Calculations on holes in tetragonal BiNbO4 in No. 88 with r2SCAN + spin-orbit coupling yield a Seebeck coefficient at 600 K (doping 1e+18 per cm³) of 744 μV/K, a Seebeck coefficient at 600 K (doping 1e+19 per cm³) of 546 μV/K, a Seebeck coefficient at 600 K (doping 1e+20 per cm³) of 348 μV/K and a Seebeck coefficient at 600 K (doping 1e+21 per cm³) of 156 μV/K.
Calculations on holes in monoclinic CoSbP in No. 14 with r2SCAN + spin-orbit coupling (remark: The undoped crystal's own electrons and holes change the coefficient by 10 μV/K or more up to 10¹⁸ per cm³ at 300 K, up to 10¹⁹ at 600 K and up to 10²⁰ at 900 K, and the second set's often at heavier doping and lower temperature too. Those values hang on the gap, and on giving electrons and holes the same relaxation time. r2SCAN usually makes a gap too narrow. HSE06 gives these bands a gap of 0.28 eV) yield a Seebeck coefficient at 600 K (doping 1e+18 per cm³) of 108 μV/K, a Seebeck coefficient at 600 K (doping 1e+19 per cm³) of 177 μV/K, a Seebeck coefficient at 600 K (doping 1e+20 per cm³) of 182 μV/K and a Seebeck coefficient at 600 K (doping 1e+21 per cm³) of 78 μV/K.
Calculations on electrons as charge carriers in monoclinic Bi2O3 in No. 14 with HSE06 + spin-orbit coupling yield a Seebeck coefficient at 600 K (doping 1e+18 per cm³) of -701 μV/K, a Seebeck coefficient at 600 K (doping 1e+19 per cm³) of -502 μV/K, a Seebeck coefficient at 600 K (doping 1e+20 per cm³) of -305 μV/K and a Seebeck coefficient at 600 K (doping 1e+21 per cm³) of -115 μV/K.
With HSE06 + spin-orbit coupling, we obtain for electrons as charge carriers in rhombohedral CoAuSe2 in No. 166 a Seebeck coefficient at 600 K (doping 1e+18 per cm³) of -194 μV/K, a Seebeck coefficient at 600 K (doping 1e+19 per cm³) of -422 μV/K, a Seebeck coefficient at 600 K (doping 1e+20 per cm³) of -260 μV/K and a Seebeck coefficient at 600 K (doping 1e+21 per cm³) of -111 μV/K.
With HSE06 + spin-orbit coupling, we obtain for holes in orthorhombic Cs2Pd3Se4 in No. 69 a Seebeck coefficient at 600 K (doping 1e+18 per cm³) of 697 μV/K, a Seebeck coefficient at 600 K (doping 1e+19 per cm³) of 498 μV/K, a Seebeck coefficient at 600 K (doping 1e+20 per cm³) of 301 μV/K and a Seebeck coefficient at 600 K (doping 1e+21 per cm³) of 112 μV/K.
Calculations on electrons as charge carriers in monoclinic Ag2AuAlF6 in No. 12 with HSE06 + spin-orbit coupling yield a Seebeck coefficient at 600 K (doping 1e+18 per cm³) of -669 μV/K, a Seebeck coefficient at 600 K (doping 1e+19 per cm³) of -471 μV/K, a Seebeck coefficient at 600 K (doping 1e+20 per cm³) of -277 μV/K and a Seebeck coefficient at 600 K (doping 1e+21 per cm³) of -108 μV/K.
With HSE06 + spin-orbit coupling, we obtain for electrons as charge carriers in tetragonal Ag2CdGeO4 in No. 82 a Seebeck coefficient at 600 K (doping 1e+18 per cm³) of -419 μV/K, a Seebeck coefficient at 600 K (doping 1e+19 per cm³) of -228 μV/K and a Seebeck coefficient at 600 K (doping 1e+20 per cm³) of -78 μV/K.
With r2SCAN + spin-orbit coupling, we obtain for electrons as charge carriers in triclinic Na3H5Se4O16 in No. 2 a Seebeck coefficient at 600 K (doping 1e+18 per cm³) of -526 μV/K, a Seebeck coefficient at 600 K (doping 1e+19 per cm³) of -330 μV/K, a Seebeck coefficient at 600 K (doping 1e+20 per cm³) of -149 μV/K and a Seebeck coefficient at 600 K (doping 1e+21 per cm³) of -36 μV/K.